When a Si atom (bonded to 1 H at 1.46 Å, 1 O at 1.66 Å and 2 Si at 2.37 to 2.38 Å; bonded to the added H; 2.6 Å into the Si from the interface) at a regular Si-Si bond with added H and Cl (charge 0; 1.0 Å into the Si from the interface) in a stack of SiO₂/Si(001) (model 2) is calculated with HSE06 ΔSCF (remark: atoms' shifts narrowly missed their lab check; one small model of the interface; the frozen core made Si's shifts 12% too large in test molecules), the Si 2p binding energy shift with respect to the same atom without the defect is -0.03 eV.

When a Si atom (bonded to 1 H at 1.48 Å and 3 Si at 2.34 to 2.38 Å; 0.6 Å into the Si from the interface) in a stack of HfSiO₄-covered Si(001) is calculated with HSE06 ΔSCF (remark: atoms' shifts narrowly missed their lab check; one small model of the interface; the frozen core made Si's shifts 12% too large in test molecules), the Si 2p CLS vs. mean BE inside the Si is -0.03 eV.